AlSi2O6H (No. 2) | r2SCAN+rVV10 | total magnetic moment per atom 0.00 μB per atom
In2AgPd3Na2 (No. 115) | r2SCAN | total magnetic moment per atom 0.00 μB per atom
Lu2ThS (R-3m) | r2SCAN | total magnetic moment per atom 0.00 μB per atom
Cs2HF (No. 123) | r2SCAN | total magnetic moment per atom 0.00 μB per atom
SnCaAs (No. 129) | PBEsol | total magnetic moment per atom 0.00 μB per atom
AlBi2Se4Br (No. 12) | r2SCAN+D4 | total magnetic moment per atom 0.00 μB per atom
BP (No. 160) | r2SCAN | total magnetic moment per atom 0.00 μB per atom
Na2Ge2Si2O7 (No. 147) | r2SCAN+rVV10 | total magnetic moment per atom 0.00 μB per atom
Al2CF2 (No. 156) | r2SCAN+D4 | total magnetic moment per atom 0.00 μB per atom
MgBCH (No. 29) | r2SCAN | total magnetic moment per atom 0.00 μB per atom
Sr3GeN (Pnma) | r2SCAN+rVV10 | total magnetic moment per atom 0.00 μB per atom
ZnC2N4H2 (No. 58) | r2SCAN+rVV10 | total magnetic moment per atom 0.00 μB per atom
Rh4AgIn24Sn4 (P4/m) | r2SCAN | total magnetic moment per atom 0.00 μB per atom
IrCaP (No. 198) | r2SCAN | total magnetic moment per atom 0.00 μB per atom
Co2CaGe2 (No. 139) | PBEsol | total magnetic moment per atom 0.00 μB per atom
Pt3LiB (No. 189) | r2SCAN | total magnetic moment per atom 0.00 μB per atom